With r²SCAN+rVV10, we obtain for Re(Bi) in Bi2O2Se (#139) (1-in-18 replacement) a total magnetic moment per cell of 2 Bohr magnetons and a maximum site-projected spin moment of 1.632 Bohr magnetons. Calculations on neutral V(Hg) (site 4 of 4) in MgHg4Zn3S8 (#156) (48 atoms per supercell) with DFT (PBEsol) (remark: doubtful) yield a total magnetic moment per cell of 0.182 Bohr magnetons and a maximum site-projected spin moment of 0.038 Bohr magnetons. With r2SCAN meta-GGA, we obtain for Si(P) in a sheet of P2WO8 (1-in-6 replacement) a total magnetic moment per cell of 1 Bohr magnetons and a maximum site-projected spin moment of 0.627 Bohr magnetons. Calculations on N(O) in Rb2PuO2Cl4 (#12) (x_N = 12.5%) with r²SCAN0 yield a total magnetic moment per cell of 7 Bohr magnetons and a maximum site-projected spin moment of 2.307 Bohr magnetons. With r2SCAN meta-GGA, we obtain for Ti(V) in AlVO4 (#216) (x_Ti = 12.5%) a total magnetic moment per cell of 1 Bohr magnetons and a maximum site-projected spin moment of 0.168 Bohr magnetons. With r²SCAN-L, we obtain for Pb(Al) in WAlO4 (#12) (1-in-6 replacement) a total magnetic moment per cell of 1 Bohr magnetons and a maximum site-projected spin moment of 0.799 Bohr magnetons. Calculations on neutral V(Br) (next to 8 Br, 2 La, 1 Na and 1 Sr) in NaSrLaBr6 (#143) (27 atoms per supercell) with r²SCAN+D3(BJ) yield a total magnetic moment per cell of 1 Bohr magnetons and a maximum site-projected spin moment of 0.233 Bohr magnetons. With DFT (PBEsol), we obtain for O(N) (site 3 of 8) in Ga5Al3N8 (#160) (x_O = 4.17%) (remark: doubtful) a total magnetic moment per cell of 0.094 Bohr magnetons and a maximum site-projected spin moment of 0.002 Bohr magnetons. With r²SCAN+rVV10, we obtain for N(O) (site 4 of 7) in Na2ZrGe2O7 (#2) (1-in-14 replacement) a total magnetic moment per cell of 1 Bohr magnetons and a maximum site-projected spin moment of 0.655 Bohr magnetons. Calculations on a neutral Li interstitial in Pb3Zr2TiO9 (P3m1) (30-atom cell) with DFT-LDA (remark: doubtful) yield a total magnetic moment per cell of 0.000 Bohr magnetons and a maximum site-projected spin moment of 0.001 Bohr magnetons. With HSE06 hybrid DFT, we obtain for Re(Co) in TaCo2 (#227) (1-in-16 replacement) (remark: doubtful) a total magnetic moment per cell of 31 Bohr magnetons. Calculations on N(O) (site 4 of 4) in Sc2TaNbO8 (#5) (1-in-32 replacement) with MS-B86bl yield a total magnetic moment per cell of 1 Bohr magnetons and a maximum site-projected spin moment of 0.518 Bohr magnetons. Calculations on Al(Cu) (4-fold site) in mcbirneyite (Cu3V2O8) (1-in-6 replacement) with r2SCAN meta-GGA yield a total magnetic moment per cell of 4 Bohr magnetons and a maximum site-projected spin moment of 0.637 Bohr magnetons. With r2SCAN meta-GGA, we obtain for neutral V(Cl) in Sb3O4Cl (#13) (32 atoms per supercell) a total magnetic moment per cell of 1 Bohr magnetons. With DFT-LDA, we obtain for neutral P(i) in Ga4Al3P3As4 (#160) (42 atoms per supercell) (remark: doubtful) a total magnetic moment per cell of 0.308 Bohr magnetons and a maximum site-projected spin moment of 0.030 Bohr magnetons. With rVV10, we obtain for neutral V(H) in Li2HOCl (#99) (40 atoms per supercell) a total magnetic moment per cell of 1 Bohr magnetons and a maximum site-projected spin moment of 0.771 Bohr magnetons. Calculations on Nb(Al) in γ′-Ni3Al (#221) (1-in-8 replacement) with DFT (PBEsol) (remark: doubtful) yield a total magnetic moment per cell of 2.88 Bohr magnetons. With r2SCAN meta-GGA, we obtain for In(Zn) (site 1 of 5) in CdZn5SSe5 (#156) (1-in-15 replacement) (remark: doubtful: the moment doesn't fit the electron count, so bands are partly filled on this k-mesh) a total magnetic moment per cell of 0.875 Bohr magnetons and a maximum site-projected spin moment of 0.210 Bohr magnetons. Calculations on Ge(As) in AuAsS4 (#2) (x_Ge = 16.7%) with rVV10 (remark: doubtful) yield a total magnetic moment per cell of 0.248 Bohr magnetons and a maximum site-projected spin moment of 0.052 Bohr magnetons. With DFT (PBEsol), we obtain for Bi(Sn) in Sn6SiO8 (#119) (1-in-12 replacement) (remark: doubtful: the moment doesn't fit the electron count, so bands are partly filled on this k-mesh) a total magnetic moment per cell of 0.556 Bohr magnetons and a maximum site-projected spin moment of 0.054 Bohr magnetons. With PBEsol+U, we obtain for Ni(Mn) in H2MnPCO6 (#12) (1-in-4 replacement) a total magnetic moment per cell of 17 Bohr magnetons and a maximum site-projected spin moment of 4.719 Bohr magnetons. With PBEsol+D3, we obtain for a Zn-on-B substitution (site 2 of 2) in beta-B4CaO7 (1 in every 16 substituted) a total magnetic moment per cell of 1 Bohr magnetons and a maximum site-projected spin moment of 0.324 Bohr magnetons. Calculations on Mn(Cu) in CuSbSe (#198) (x_Mn = 12.5%) with HISS yield a total magnetic moment per cell of 2.678 Bohr magnetons and a maximum site-projected spin moment of 3.704 Bohr magnetons. With optPBE-vdW, we obtain for a neutral As vacancy (site 4 of 5) in Al7P2As5 (Cm) (42-atom cell) a total magnetic moment per cell of 0.999 Bohr magnetons and a maximum site-projected spin moment of 0.055 Bohr magnetons. With DFT (PBEsol), we obtain for Cu substituting for Be in Fr2BeSe2 (Ibam) (1 in 6) a total magnetic moment per cell of 1 Bohr magnetons and a maximum site-projected spin moment of 0.281 Bohr magnetons. With PBEsol+D3, we obtain for Si substituting for N (site 1 of 3) in Ga3AlN3P (Pm) (1 in 12) (remark: doubtful: the moment doesn't fit the electron count, so bands are partly filled on this k-mesh) a total magnetic moment per cell of 0.778 Bohr magnetons and a maximum site-projected spin moment of 0.109 Bohr magnetons. With r²SCAN+rVV10, we obtain for neutral V(Mn) in MnB2GeO6 (#148) (40 atoms per supercell) a total magnetic moment per cell of 13 Bohr magnetons and a maximum site-projected spin moment of 3.920 Bohr magnetons. Calculations on neutral H(i) in La3MoO6 (#148) (40 atoms per supercell) with r²SCAN+D3(BJ) (remark: not the ground state) yield a total magnetic moment per cell of 11 Bohr magnetons and a maximum site-projected spin moment of 2.013 Bohr magnetons. With HSE06 hybrid DFT, we obtain for neutral Al(Sb) (site 7 of 7) in Ga7AlAsSb7 (#160) (48 atoms per supercell) (remark: doubtful) a total magnetic moment per cell of 0.500 Bohr magnetons and a maximum site-projected spin moment of 0.040 Bohr magnetons. Calculations on Br(S) (8-fold site) in Rb6HgS4 (#186) (1-in-16 replacement) with SCAN+rVV10 (remark: doubtful: the moment doesn't fit the electron count, so bands are partly filled on this k-mesh) yield a total magnetic moment per cell of 0.549 Bohr magnetons and a maximum site-projected spin moment of 0.023 Bohr magnetons. Calculations on neutral V(F) (next to 1 Ni) in a sheet of NiBi2F8 (33 atoms per supercell) with BEEF-vdW yield a total magnetic moment per cell of 5 Bohr magnetons and a maximum site-projected spin moment of 1.646 Bohr magnetons. With DFT (PBEsol), we obtain for neutral Ni(P) in SrNi6P2 (#123) (36 atoms per supercell) (remark: doubtful) a total magnetic moment per cell of 0.328 Bohr magnetons.